Computed values

substitutional F at the N site in an amorphous HfO2 stack between TiN(001) electrodes, topmost electrode plane facing the oxide at interface 1, 5 Ti ligands, N_s = 8.6×10¹³ cm⁻² by HSE06 (remark: one site in one model; not checked against measurements) -> E_f(E_F,electrode) relative to molecular F2 and molecular N2 -1.93 eV